crystal & symmetry & functional & energy offset between the first and second valence bands [eV] \\
\hline
needle-like SrHfSe3 & Pnma & r²SCAN+rVV10 & 0.00 \\